| compound | functional | total-energy difference E − E_C2/m [meV per atom] |
|---|---|---|
| bridgmanite (magnesium metasilicate) | DFT (PBEsol) | -59.96 |